A15 Ta3Au in Pm-3n
functional: BEEF-vdW
density of states N(E) averaged over approximately EF ± 0.4 eV: 1.124 states/eV per atom

orthorhombic CuAgF3 in #62
functional: HSE06 hybrid DFT
magnetic moment per atom: 0.2 μB/atom

MoCs2OF5, (100) film, about 10 Å thick ({110} on the underlying cubic axes), with Br for the outermost F
functional: SOGGA
maximum site-projected spin moment: 0.849 μB

tetragonal Sr5SSe4 in #139
functional: r2SCAN meta-GGA
volume: 30 Å³ per atom

In5Al2As7 in I-4m2, Ti substituting for In (site 3 of 3), 1 in 10
functional: HISS
theoretical electronic gap between occupied and empty levels: 1.446 eV
total spin moment ms of the cell: 1 μB
maximum site-projected spin moment: 0.948 μB

YZn3 in Pnma, (001) surface, 5.0 Å film
functional: BEEF-vdW
density of states N(E) averaged over approximately EF ± 0.2 eV: 0.974 states/eV per atom

K3Ta2FeO9 in P-3m1, neutral K vacancy (site 1 of 2), 30-atom cell
functional: r2SCAN meta-GGA
mean radial shift ⟨Δr⟩ of the defect's first neighbours (negative if inward): 0.005 angstrom
maximum atomic displacement in the host lattice: 0.064 angstrom

tetragonal ZnIr3W2 in #123, neutral tungsten antisite on the zinc site, 24-atom cell
functional: r2SCAN meta-GGA
mean radial shift ⟨Δr⟩ of the defect's first neighbours (negative if inward): -0.007 angstrom
maximum atomic displacement in the host lattice: 0.070 angstrom

LaY2ScP4 in P2/m
functional: r2SCAN meta-GGA
density of states N(E) averaged over approximately EF ± 0.4 eV: 0.091 states/eV per atom

tetragonal MgRb3H5 in #140, gold-for-magnesium substitution, 1 in 4
functional: DD-r2SCANH
theoretical electronic gap between occupied and empty levels: 2.554 eV
total spin moment ms of the cell: 1 μB
maximum site-projected spin moment: 0.138 μB

Mg4AgGa5 in P4/mmm, (110) surface, 4.2 Å film
functional: HSE06 hybrid DFT
remark: doubtful: it includes the strain energy of another functional's geometry
surface energy: 0.7 J/m^2

tetragonal NiPtSi in #129, (001) surface plane, 12.0 Å film
functional: r2SCAN meta-GGA
nearest-neighbor distance averaged over all atoms: 2.366 angstrom
vertical distance between the film's topmost and bottommost nuclei: 9.988 angstrom
minimum distance between any two atoms: 2.298 angstrom

orthorhombic Co5NiPt4 in #65
functional: EAM (force field)
elastic-constant Debye temperature TD: 289.7 K

Hf2VTe6 in C2/m
functional: PBEsol+DMFT
largest long-lived d-shell local moment in the paramagnetic state: 1.954 μB
highest instantaneous on-site magnetic moment of the d electrons: 2.484 μB
quasiparticle mass enhancement factor m*/mb: 2.744

rhombohedral Pd3S8 in #148, phosphorus-for-sulfur substitution (4-fold site), 1 in 24
functional: DFT (PBEsol)
density of states N(E) averaged over approximately EF ± 0.4 eV: 0.487 states/eV per atom

CuIrS2 in C2/m, (100) surface, 17.5 Å film
functional: DFT (PBEsol)
EA: 3.7 eV

monoclinic In5N2As2Sb in #8
functional: HSE06 hybrid DFT
density of states N(E) averaged over approximately EF ± 0.4 eV: 0.084 states/eV per atom

GaNi3Mn, (110) film, about 8 Å thick (on the ordered crystal's own axes)
functional: DFT-LDA
WF: 4.8 eV

monoclinic Ge4Si3 in #8, aluminum-for-germanium substitution (site 6 of 8), 1 in 24
functional: DFT-LDA
remark: doubtful: it includes the strain energy of another functional's geometry
substitution energy: 0.3 eV

MgIrZn in I4mm, (110) surface, 17.8 Å film
functional: DFT (PBEsol)
density of states N(E) averaged over approximately EF ± 0.2 eV: 0.399 states/eV per atom

orthorhombic In4PAs3 in #31, (100) surface plane, 4.3 Å film
functional: HISS
theoretical energy band gap: 2.4 eV

rhombohedral InKSbH in #160, neutral vacant potassium site, 52-atom cell, from the pure elements
functional: GAM
remark: doubtful: it includes the strain energy of another functional's geometry
E_f: 1.4 eV

Gd2BiO2 in I4/mmm, (100) surface, 3.9 Å film
functional: HSE06 hybrid DFT
maximum site-projected spin moment: 6.904 μB

hexagonal NbTe2 in #194, sheet, 3 layers
functional: HSE06+D3(BJ)
density of states N(E) averaged over approximately EF ± 0.2 eV: 0.552 states/eV per atom